crystal	symmetry	system	theory	result
rutile HfO₂(001)	-	11.2 Å film	DFT-PBEsol	ionization potential (IP) 5.48 eV
TiTaNbC₃	No. 156	neutral missing Ti atom, 24-atom cell	optB86b-vdW	N(E) within ~0.4 eV of EF 0.276 states/eV per atom